DFT results

When Ag_Si in 4H-silicon carbide (P6_3mc) (4H polytype, charge -1, spin 1, on the hexagonal site of Si, about C3v symmetry, nucleus: Ag with 4 C at 2.13 to 2.15 Å, part of the defect, 2.14 Å from the atom with the most spin) is calculated with HSE06, the net spin on the atom (in its Voronoi cell) is 0.346 electrons, the net s spin on the atom (in its PAW sphere) is -0.007 electrons, the net p spin on the atom (in its PAW sphere) is 0.050 electrons, the net d spin on the atom (in its PAW sphere) is 0.208 electrons and the net f spin on the atom (in its PAW sphere) is 0.002 electrons.

We ran PBEsol on HSE06 geometries on Nb on Hf's site next to Sr on Hf's site in monoclinic HfO2 (P21/c) (charge 0, spin 1/2, about C1 symmetry, nucleus: Hf with 7 O at 1.97 to 2.41 Å, 2.09 Å from the atom with the most spin) (remark: this charge is never the stable one) and found that its net spin on the atom (in its Voronoi cell) is -0.009 electrons.